1. Ba2HoInSe5 (space group Cmc21): r2SCAN+rVV10 CBM effective mass 0.27 m0
2. RaRuCl6 (space group C2/c): r2SCAN+rVV10 CBM effective mass 39.00 m0
3. LiMoO2(AsO4) (space group Pna21): r2SCAN CBM effective mass 6.40 m0
4. CsTiSe3 (space group P-1): r2SCAN+rVV10 CBM effective mass 1.50 m0
5. cubic double perovskite Rb2NaBiF6: r2SCAN CBM effective mass 1.80 m0
6. Na2BaSiO4 (space group I-42m): r2SCAN CBM effective mass 0.45 m0
7. FePaTcO6 (space group P-31c): r2SCAN+U CBM effective mass 2.30 m0
8. Fr2LuAgF6 (space group Fm-3m): r2SCAN CBM effective mass 0.46 m0
9. La4MnSi3O13 (space group P63): r2SCAN+U CBM effective mass 0.78 m0
10. NaTl2Cr3F12 (space group C2/m): r2SCAN+U CBM effective mass 6.10 m0
11. LiTl2SbS4 (space group I-4): r2SCAN+rVV10 CBM effective mass 1.20 m0
12. YAl3C3 (space group P63/mmc): r2SCAN CBM effective mass 0.33 m0
13. Sr4CoMn2O9 (space group P1): r2SCAN+U CBM effective mass 21.00 m0
14. In(SeO3)Cl (space group Pbca): r2SCAN+rVV10 CBM effective mass 1.40 m0
15. Nd3ScO6 (space group R-3): r2SCAN CBM effective mass 1.30 m0
16. YInTe3 (space group Ama2): r2SCAN+rVV10 CBM effective mass 0.37 m0